Simulation summary

| formula | space group | system | theory | remark | result |
|---|---|---|---|---|---|
| BiMn2Na3O6 | C2 | +2.25% biaxial strain in the (001) plane, other dimensions held | EV93 | doubtful | direction-averaged hole mass m_h (harmonic mean) 1.886 m_e |
| SnPtSe3 | C2/m | +5.4% shear strain between [100] and [010] | r²SCAN+rVV10 | - | direction-averaged hole mass m_h (harmonic mean) 0.869 m_e; strain energy per atom 1.477 meV/atom; shear stress 0.326 GPa |
| tin(IV) fluoride | C2/c | at 4 GPa | PBEsol+D3 | doubtful | direction-averaged hole mass m_h (harmonic mean) 2.487 m_e |
| CdRb2CsF5 | Immm | -0.75% biaxial strain in the (100) plane | r2SCAN meta-GGA | doubtful | direction-averaged hole mass m_h (harmonic mean) 1.960 m_e |